Simulation summary

* parallel CdI2-type ZnBr2-on-PtSe2 bilayer, AbC BcA stacked, site order bottom to top, uppercase = anion, coherently strained layers: HSE06 on r2SCAN+rVV10 geometries (remark: not checked against measurements) valence band maximum relative to the vacuum above (at Γ) -6.000 eV, share of the valence band maximum on layer 1 from the bottom 100 %, share of the valence band maximum on layer 2 from the bottom 0.00 %, conduction band minimum relative to the vacuum above (at 0.44 of the way from Γ to M) -4.042 eV, share of the conduction band minimum on layer 1 from the bottom 98 %, share of the conduction band minimum on layer 2 from the bottom 2 %
* a bilayer of WSiGeN4 (N-Si-N-W-N-Ge-N from the bottom) on WSi2N4 in AbBcBbA BcCaCcB stacking, sites lettered from the bottom, anions in capitals, strained to a common lattice: HSE06 on r2SCAN+rVV10 geometries (remark: not checked against measurements) valence band maximum relative to the vacuum above (at Γ) -5.872 eV, share of the valence band maximum on layer 1 from the bottom 91 %, share of the valence band maximum on layer 2 from the bottom 9 %, conduction band minimum relative to the vacuum above (at K) -3.536 eV, share of the conduction band minimum on layer 1 from the bottom 0.00 %, share of the conduction band minimum on layer 2 from the bottom 100 %
* bilayer of BiTeCl (Te-Bi-Cl from the bottom) on BiTeCl (Cl-Bi-Te from the bottom) in AcB CbA stacking, bottom-up stacking notation, uppercase anions: optB86b-vdW (remark: not checked against measurements) valence band maximum relative to the vacuum above -6.587 eV, conduction band minimum relative to the vacuum above -5.191 eV
* AbC BaC-stacked PtSSe on SnS2, with PtSSe ordered Se-Pt-S from the bottom, site order bottom to top, uppercase = anion, coherently strained layers: rev-vdW-DF2 (remark: not checked against measurements) valence band maximum relative to the vacuum above -6.549 eV, conduction band minimum relative to the vacuum above -6.308 eV
* parallel bilayer of H-WTe2 on GaS in AbbA BcB stacking, site order bottom to top, uppercase = anion, coherently strained layers: rev-vdW-DF2 with spin-orbit coupling (remark: not checked against measurements) valence band maximum relative to the vacuum above (at K) -4.666 eV, share of the valence band maximum on layer 1 from the bottom 0.00 %, share of the valence band maximum on layer 2 from the bottom 100 %, conduction band minimum relative to the vacuum above (at K) -3.965 eV, share of the conduction band minimum on layer 1 from the bottom 0.00 %, share of the conduction band minimum on layer 2 from the bottom 100 %
* parallel bilayer of Bi2SeTe2 in AbCaB CaBcA stacking, bottom-up stacking notation, uppercase anions: rev-vdW-DF2 (remark: not checked against measurements) valence band maximum relative to the vacuum above -5.307 eV, conduction band minimum relative to the vacuum above -4.780 eV
* parallel bilayer of GaSe-type InS on ZrSe2 in AbC AbbA stacking, site order bottom to top, uppercase = anion, coherently strained layers: rev-vdW-DF2 with spin-orbit coupling (remark: not checked against measurements) valence band maximum relative to the vacuum above (at Γ) -5.760 eV, share of the valence band maximum on layer 1 from the bottom 100 %, share of the valence band maximum on layer 2 from the bottom 0.00 %, conduction band minimum relative to the vacuum above (at M) -5.344 eV, share of the conduction band minimum on layer 1 from the bottom 98 %, share of the conduction band minimum on layer 2 from the bottom 2 %
* ZrSSe-GaSe heterobilayer in AbbA BcA stacking with ZrSSe uppermost, its Se atoms at the interface, Zr in the middle and S outermost, site order bottom to top, uppercase = anion, coherently strained layers: HSE06 on r2SCAN+rVV10 geometries (remark: not checked against measurements) valence band maximum relative to the vacuum above (at 0.18 of the way from Γ to K) -6.178 eV, share of the valence band maximum on layer 1 from the bottom 86 %, share of the valence band maximum on layer 2 from the bottom 14 %, conduction band minimum relative to the vacuum above (at M) -4.958 eV, share of the conduction band minimum on layer 1 from the bottom 0.00 %, share of the conduction band minimum on layer 2 from the bottom 100 %
* α-In2Se3-type monolayer GaInTe3 (Te-Ga-Te-In-Te, bottom to top), relaxed from a polar seed structure with metal-anion tetrahedra below and octahedra above: LDA (remark: not checked against measurements) valence band maximum relative to the vacuum above -5.428 eV, conduction band minimum relative to the vacuum above -5.268 eV
* a 6-layer stack of WSe2 in AbA BcB CaC BcB AbA BcB stacking, sites lettered from the bottom, anions in capitals: LDA (remark: not checked against measurements) valence band maximum relative to the vacuum above -5.040 eV, conduction band minimum relative to the vacuum above -4.100 eV
* a parallel bilayer of CdI2-type ZnCl2 on PtS2 in AbC BcA stacking, sites lettered from the bottom, anions in capitals, strained to a common lattice: rev-vdW-DF2 (remark: not checked against measurements) valence band maximum relative to the vacuum above -6.396 eV, conduction band minimum relative to the vacuum above -4.659 eV
* monolayer of NbOI2-type TaOClI (Cl and I on alternate bridges, with the metals paired across Cl), structure relaxed starting from a polar configuration: PBEsol with spin-orbit coupling (remark: not checked against measurements; it has no polar well) valence band maximum relative to the vacuum above (at 0.08 of the way from X to S) -5.445 eV, conduction band minimum relative to the vacuum above (at Y) -4.661 eV
* 4-layer GaSe stack with AbbA BaaB AbbA BaaB stacking, bottom-up stacking notation, uppercase anions: LDA (remark: not checked against measurements) valence band maximum relative to the vacuum above -5.359 eV, conduction band minimum relative to the vacuum above -4.150 eV
* parallel bilayer CdBr2 with AbC BcA stacking, bottom-up stacking notation, uppercase anions: LDA (remark: not checked against measurements) valence band maximum relative to the vacuum above -7.205 eV, conduction band minimum relative to the vacuum above -4.217 eV
* 6-layer WS2 with AbA BcB AbA BcB CaC BcB stacking, bottom-up stacking notation, uppercase anions: r2SCAN+rVV10 (remark: not checked against measurements) valence band maximum relative to the vacuum above (at Γ) -5.305 eV, share of the valence band maximum on layer 1 from the bottom 1 %, share of the valence band maximum on layer 2 from the bottom 8 %, share of the valence band maximum on layer 3 from the bottom 18 %, share of the valence band maximum on layer 4 from the bottom 33 %, share of the valence band maximum on layer 5 from the bottom 32 %
* α-In2Se3-type monolayer AlInTe3 (Te-Al-Te-In-Te, bottom to top), reversed state with the fourfold cation uppermost, in-plane lattice held at the polar value, polar state having the fourfold cation beneath: PBEsol (remark: not checked against measurements) valence band maximum relative to the vacuum above -4.695 eV, conduction band minimum relative to the vacuum above -3.726 eV
* SnSSe(Se-Sn-S)/ZrS2 in AbC BcA stacking, SnSSe on top and its atoms listed from the bottom, site order bottom to top, uppercase = anion, coherently strained layers: rev-vdW-DF2 with spin-orbit coupling (remark: not checked against measurements) valence band maximum relative to the vacuum above (at Γ) -6.214 eV, share of the valence band maximum on layer 1 from the bottom 1 %, share of the valence band maximum on layer 2 from the bottom 99 %, conduction band minimum relative to the vacuum above (at M) -5.870 eV, share of the conduction band minimum on layer 1 from the bottom 81 %, share of the conduction band minimum on layer 2 from the bottom 19 %
* bilayer of BiTeBr (Te-Bi-Br from the bottom) in AbC BcA stacking, bottom-up stacking notation, uppercase anions: LDA (remark: not checked against measurements) valence band maximum relative to the vacuum above -6.550 eV, conduction band minimum relative to the vacuum above -5.518 eV
* GaSe-type In2SeTe bilayer in AbbA CbbC stacking with the layers facing each other through their Te planes, each layer Te-In-In-Se from the interface outward, bottom-up stacking notation, uppercase anions: HSE06 on r2SCAN+rVV10 geometries (remark: not checked against measurements) valence band maximum relative to the vacuum above (at 0.19 of the way from Γ to K) -5.939 eV, share of the valence band maximum on layer 1 from the bottom 50 %, share of the valence band maximum on layer 2 from the bottom 50 %, conduction band minimum relative to the vacuum above (at Γ) -4.357 eV, share of the conduction band minimum on layer 1 from the bottom 50 %, share of the conduction band minimum on layer 2 from the bottom 50 %
* 4-layer GaS with AbbA BccB CbbC BaaB stacking, bottom-up stacking notation, uppercase anions: LDA (remark: not checked against measurements) valence band maximum relative to the vacuum above -5.839 eV, conduction band minimum relative to the vacuum above -4.232 eV
* single layer Sn2STe of SnS type (upper: Sn and S, lower: Sn and Te), structure relaxed starting from a polar configuration: r2SCAN+rVV10 (remark: not checked against measurements) valence band maximum relative to the vacuum above (at 0.82 of the way from Γ to X) -4.350 eV, conduction band minimum relative to the vacuum above (at 0.89 of the way from Γ to Y) -3.291 eV
* bilayer CaI2 at 0° twist with the stacking sequence AbC AbC, bottom-up stacking notation, uppercase anions: LDA (remark: not checked against measurements) valence band maximum relative to the vacuum above -6.695 eV, conduction band minimum relative to the vacuum above -3.280 eV
* antiparallel bilayer of Bi2Te3 in AbCaB CbAcB stacking, bottom-up stacking notation, uppercase anions: optB86b-vdW (remark: not checked against measurements) valence band maximum relative to the vacuum above -5.169 eV, conduction band minimum relative to the vacuum above -4.504 eV
* parallel CdI2-type ZnBr2-on-ZrS2 bilayer, AbC BcA stacked, site order bottom to top, uppercase = anion, coherently strained layers: rev-vdW-DF2 (remark: not checked against measurements) valence band maximum relative to the vacuum above -6.591 eV, conduction band minimum relative to the vacuum above -5.393 eV
* an antiparallel bilayer of GaSe-type InS in AbbA BaaB stacking, sites lettered from the bottom, anions in capitals: optB86b-vdW (remark: not checked against measurements) valence band maximum relative to the vacuum above -6.306 eV, conduction band minimum relative to the vacuum above -4.920 eV
* monolayer ZrS2 on a polar monolayer of CuBiP2S6, √3×√3 on 1×1 cells, rotated by 30°, the polar layer strained to fit, the polar layer's dipole away from ZrS2, which lies on its side without the Cu: r2SCAN+rVV10 (remark: not checked against measurements) valence band maximum relative to the vacuum above (at 0.47 of the way from Γ to M in the supercell's folded zone) -6.463 eV, share of the valence band maximum on layer 1 from the bottom 98 %, share of the valence band maximum on layer 2 from the bottom 2 %, conduction band minimum relative to the vacuum above (at M in the supercell's folded zone) -5.287 eV, share of the conduction band minimum on layer 1 from the bottom 1 %, share of the conduction band minimum on layer 2 from the bottom 99 %
* single quintuple layer of Ga2S2Se in the α-In2Se3 type with S-Ga-S-Ga-Se atomic sheets from the bottom, relaxed from a polar seed structure with metal-anion tetrahedra below and octahedra above: r2SCAN+rVV10 (remark: not checked against measurements) valence band maximum relative to the vacuum above (at Γ) -6.349 eV, conduction band minimum relative to the vacuum above (at Γ) -4.917 eV
* single TaOBr2 sheet adopting the NbOI2 crystal structure, structure relaxed starting from a polar configuration: r²SCAN (remark: not checked against measurements; it has no polar well) valence band maximum relative to the vacuum above -5.662 eV, conduction band minimum relative to the vacuum above -4.476 eV
* HfSSe-on-HfSe2 bilayer, AbC AbC stacked, with the HfSSe layer ordered Se-Hf-S upward, site order bottom to top, uppercase = anion, coherently strained layers: rev-vdW-DF2 (remark: not checked against measurements) valence band maximum relative to the vacuum above -5.558 eV, conduction band minimum relative to the vacuum above -5.201 eV
* a 6-layer stack of MoS2 in AbA BcB AbA BcB CaC AbA stacking, sites lettered from the bottom, anions in capitals: r2SCAN+rVV10 (remark: not checked against measurements) valence band maximum relative to the vacuum above (at Γ) -5.602 eV, share of the valence band maximum on layer 1 from the bottom 1 %, share of the valence band maximum on layer 2 from the bottom 5 %, share of the valence band maximum on layer 3 from the bottom 13 %, share of the valence band maximum on layer 4 from the bottom 30 %, share of the valence band maximum on layer 5 from the bottom 39 %
* a bilayer of WSiGeN4 (N-Ge-N-W-N-Si-N from the bottom) on WSiGeN4 (N-Si-N-W-N-Ge-N from the bottom) in AbBcBbA BaAcAaB stacking, sites lettered from the bottom, anions in capitals: rev-vdW-DF2 (remark: not checked against measurements) valence band maximum relative to the vacuum above -5.082 eV, conduction band minimum relative to the vacuum above -3.546 eV
* P-stacked heterobilayer of GaSe-structured AlSe over PtSe2 with the AbC BccB stacking sequence, site order bottom to top, uppercase = anion, coherently strained layers: HSE06 on r2SCAN+rVV10 geometries (remark: not checked against measurements) valence band maximum relative to the vacuum above (at 0.24 of the way from Γ to K) -5.918 eV, share of the valence band maximum on layer 1 from the bottom 64 %, share of the valence band maximum on layer 2 from the bottom 36 %, conduction band minimum relative to the vacuum above (at 0.44 of the way from Γ to M) -4.071 eV, share of the conduction band minimum on layer 1 from the bottom 97 %, share of the conduction band minimum on layer 2 from the bottom 3 %